formula  space group  method  remark  Hf3Zr3FeSe2–Zr3Ti3FeSe2 mixing energy (P31m endmembers as reference) [meV/atom]
ordered Hf0.5Zr3Ti2.5FeSe2  Cm  mBEEF  doubtful: it includes the strain energy of another functional's geometry  8.884